Calculated properties

Stillinger-Weber (force field) run on Cd2Hg2S3Se in Pmm2 finished: bulk modulus K = 61 GPa